First-principles data

| Crystal | Symmetry | Functional | Result |
|---|---|---|---|
| Li2Cu2NpS4 (lithium copper neptunium sulfide) | C2/m | DFT (r2SCAN) | maximum sphere-projected spin moment 2.96 μB |
| CaTi2Rh3 intermetallic | P4/mmm | DFT (r2SCAN) | V/N 17 Å³ per atom |
| Ba2SrBiO6 (barium strontium bismuth oxide) | P-31c | DFT (r2SCAN) | main component Vzz of the EFG tensor at Ba 3.52 ×10²¹ V/m²; (Vxx − Vyy)/Vzz at the Ba site 0.00; Ba quadrupolar coupling magnitude 20.1 MHz; highest pure quadrupole resonance frequency of barium 10.0 MHz; main component Vzz of the EFG tensor at Sr 6.93 ×10²¹ V/m²; (Vxx − Vyy)/Vzz at the Sr site 0.00 |
| Ta4Cr2C3As3 | C2/c | DFT (r2SCAN) | Fermi-level density of states g(EF) in the presence of SOC 0.31 per eV per atom |
| Li3NpV2S6 | C2/m | DFT (r2SCAN) | hole eff. mass (b direction) 6.3 m_0; mh at 10° to the (001) plane normal 8.6 m_0; hole effective mass mh* at 10° from [100] 34 m_0 |
| Rb4Sc3PuTe8 (rubidium scandium plutonium telluride) | R-3m | r2SCAN+rVV10 shifted to the HSE06 gap | ordinary refractive index at 589 nm 3.21; refractive index nc at 589 nm 2.63 |
| CsK(SH)2 | Pm | r2SCAN+rVV10 | hole eff. mass (b direction) 1.2 m_0; hole effective mass mh* at 4° from [100] 1.4 m_0; mh at 4° to the (001) plane normal 4.4 m_0 |
| ZrCu4ZnAl2 intermetallic | R-3m | DFT (r2SCAN) | absorption cross section per unit volume of a small sphere in water from 400 to 700 nm 16 μm²/μm³; absorption cross section per unit volume of a small sphere in water from 700 to 1350 nm 5.5 μm²/μm³ |
| KPbYCl6 (potassium lead yttrium chloride) | P-31c | r2SCAN+rVV10 | ΔEf -2.2 eV atom⁻¹ |
| CaMg2BiP (calcium magnesium bismuth phosphide) | P3m1 | r2SCAN+rVV10 | main component Vzz of the EFG tensor at Ca 0.03 ×10²¹ V/m²; (Vxx − Vyy)/Vzz at the Ca site 0.00; Ca quadrupolar coupling magnitude 0.030 MHz; highest pure quadrupole resonance frequency of calcium 0.006 MHz; main component Vzz of the EFG tensor at Bi 22.6 ×10²¹ V/m²; (Vxx − Vyy)/Vzz at the Bi site 0.00 |
| Hf3TiPd12 intermetallic | P4/mmm | DFT (r2SCAN) | V/N 16 Å³ per atom |
| K3BiTe3 (potassium bismuth telluride) | P213 | r2SCAN shifted to the HSE06 gap + SOC | long-wavelength refractive index 2.49; ε∞ 6.19; real refractive index (589 nm) 2.99; energy at which direct absorption first reaches 1 per micrometre 1.79 eV; calculated optical absorption onset relative to Eg 0.07 eV; energy at which direct absorption first reaches 10 per micrometre 1.93 eV |